Computed values

## Cr4O3(AsO4)2 in P-1
r2SCAN+U results
maximum local magnetic moment: 2.28 μ_B
μ0M: 0.00 T
magnetic energy difference ΔE = E_other − EFM (lowest-energy other order): -91 meV per magnetic atom

## BaCr2F7 in C2
r2SCAN results
maximum local magnetic moment: 3.00 μ_B
μ0M: 0.61 T
magnetic energy difference ΔE = E_other − EFM (lowest-energy other order): 1.9 meV per magnetic atom